DFT results

| compound | space group | theory | remark | mixing enthalpy with respect to Pm-3m K3OI and Pm-3m Cs3OI [meV atom⁻¹] |
|---|---|---|---|---|
| K2CsOI | #123 | LDA | doubtful: it includes the strain energy of another functional's geometry | 24.21 |